Compound	System	Theory	Remark	Result
amorphous ternary oxide containing indium and gallium in a mole ratio of 2 to 1	Ga atom (neighbours O at 1.87, 1.91, 1.93, 2.09 and 2.10 Å; nearest metal Ga at 2.95 Å), quenched, defect-free, sample ID 4	HSE06 ΔSCF on r2SCAN geometries	not checked against measurements; a learned potential made the glass	XPS chemical shift ΔE_b of the Ga 2p level relative to its mean in the defect-free film 0.47 eV
amorphous ternary oxide containing indium and gallium in a mole ratio of 1 to 5	Ga atom (with a share of the trapped electrons; neighbours O at 1.89, 1.95 and 1.97 Å; nearest metal Ga at 2.52 Å; 1.97 Å from the defect) at an O vacancy holding one H (charge -1; as H on metal; the missing O was bonded to 1 In and 2 Ga; nearest metals Ga at 1.3 Å, Ga at 2.0 Å, In at 2.2 Å, Ga at 3.5 Å and Ga at 3.6 Å)	LAK ΔSCF on r2SCAN geometries	not checked against measurements; a learned potential made the glass; metals trap two of the electrons, and in HSE06 such forms are almost never as stable as charge +1; without the cell's charged background, about 0.2 eV higher per unit of positive charge	XPS chemical shift ΔE_b of the Ga 2p level relative to its mean in the defect-free film -1.20 eV
Si3N4 on polar-face Al0.25Ga0.75N	Ga atom (bonded to 4 N at 1.92 to 1.95 Å; 2.2 Å from the defect's centre; 6.0 Å into the Al0.25Ga0.75N from the interface at the metal face (0001) of Al0.25Ga0.75N) at interstitial H (charge +1; 3.9 Å into the Al0.25Ga0.75N from the interface at the metal face (0001) of Al0.25Ga0.75N) in a stack	PBEsol ΔSCF on HSE06 geometries	atoms' shifts narrowly missed their lab check; one small model of the interface	E_B(Ga 2p, with defect) − E_B(Ga 2p, same atom without defect) 0.41 eV; initial-state component of the Ga 2p CLS vs. the same atom in the defect-free cell 0.39 eV; screening part of the defect-induced Ga 2p core-level shift (same atom, with vs. without the defect) 0.02 eV
amorphous InGaZnO4 of low density (5.53 g/cm³)	nearest metal to an H on metal at an O vacancy holding one H (charge -1; with two electrons trapped on metals)	r2SCAN ΔSCF	not checked against measurements; a learned potential made the glass; without the cell's charged background, about 0.2 eV higher per unit of positive charge; some sites may ionize in a larger cell; some sites aren't minima in HSE06; some sites include a lasting rearrangement of the glass; most sites are probably less stable than at charge +1	Ga 2p BE shift vs. the defect-free film's Ga mean (average of 15 Ga sites) -0.03 eV; lowest shift in Ga 2p core-electron binding energy (ΔCEBE) among 15 gallium sites, measured from the gallium mean in the defect-free film -0.44 eV; highest Ga 2p core-level shift among 15 Ga sites, relative to the mean Ga 2p binding energy of the defect-free film 0.83 eV